Simulation summary

Q: What does PBEsol on HSE06 geometries give for the complex formed by an interstitial F atom and Ti at the Hf position in monoclinic HfO2 (space group No. 14) (charge -2, spin 1/2, about C1 symmetry, nucleus: Hf with 7 O at 2.02 to 2.27 Å, 3.34 Å from the atom with the most spin)?
A: The spin density integrated over the atom's Voronoi cell is 0.005 electrons.

Task: estimate the r2SCAN on HSE06 geometries result for Fe at the Si position in 3C-SiC (3C polytype, charge +2, spin 1, about Td symmetry, nucleus: Fe with 4 C at 1.91 Å, part of the defect and with the most spin) (remark: may be spin-contaminated).
Answer: spin density integrated over the atom's Voronoi cell 2.293 electrons

Q: What does PBEsol on HSE06 geometries give for the complex formed by a substitutional Zn dopant and a substitutional Se dopant in Si (charge +1, spin 1/2, about Cs symmetry, nucleus: Zn with 3 Si at 2.33 to 2.40 Å and 1 Se at 2.62 Å, part of the defect, 2.4 Å from the atom with the most spin) (remark: probably depends on the cell's size)?
A: The spin density integrated over the atom's Voronoi cell is 0.074 electrons.

Task: estimate the PBEsol on HSE06 geometries result for the complex formed by a Hf-site vacancy and antisite Si on the Hf sublattice in zircon-type HfSiO4 (charge -1, spin 1/2, about C1 symmetry, nucleus: Hf with 8 O at 2.08 to 2.30 Å, 4.24 Å from the atom with the most spin).
Answer: spin density integrated over the atom's Voronoi cell 0.000 electrons